First-principles data

DFT-PBEsol gives In8P3As2Sb3 (Pm) (+3% biaxial strain in the (100) plane) a lattice parameter a of 7.452 Å, a b of 8.980 Å, a c-axis lattice parameter of 7.796 Å, a density of 5.178 g cm⁻³, an average nearest-neighbor distance of 2.642 Å and a shortest bond length from In to its first coordination sphere of 2.566 Å. DFT-PBE predicts that AlBiO6Sc2 (#146) (R3 order with 88% unlike pairs) (remark: doubtful: it includes the strain energy of another functional's geometry) has a relative energy vs. the R3 ordering with 100% heteroatomic pairs of -12.01 meV/atom. DFT-PBE predicts that Ga2InP3 (#156) (remark: without LO-TO splitting) has a highest optical phonon frequency at Γ of 357 1/cm. PBEsol+D3(BJ) predicts that 2H-zinc monosulfide has a lowest q = 0 optical phonon frequency ν_opt (minus sign if imaginary) of 65.98 1/cm. DFT-r2SCAN gives GePt6Si2 (#174) (-2% uniaxial strain along [0001]) a volume per atom of 14.8 Å³ per atom. DFT (LDA) gives Rb2KScF6 (I4/m) an E_form of -3.68 eV/atom. SevenNet-l3i5 (machine-learned potential) predicts that Mn3TlTe3 (P63/m) has a stiffness matrix element C44 of 11.37 GPa, a Poisson's ratio (Voigt–Reuss–Hill average) of 0.337, a longitudinal sound velocity vl (polycrystalline) of 2.454 km s⁻¹, a transverse elastic wave velocity in the polycrystal of 1.216 km s⁻¹ and a Debye temperature from elastic constants of 141.3 K. DFT-PBEsol gives chalcopyrite As2MgSn a calculated smallest direct gap of 0.472 eV. DFT-PBEsol predicts that CoFeMnPt (#99) has a net magnetic moment μ of 2.13 μ_B/atom. DFT-PBEsol gives GeO8Sn3 (#12) (-2.4% uniaxial strain along [010], other dimensions held) a harmonic mean of the directional hole effective masses of 1.431 m_e, a ΔE vs. the undeformed cell of 9.746 meV/atom and a uniaxial stress σ (positive in tension) of -11.07 GPa. DFT-PBEsol gives SiSe2 (I-42d) a static εr of 9.2. PBE+U gives Al3CrO6 (#146) (at 3 GPa) a net magnetic moment μ of 0.30 μ_B/atom.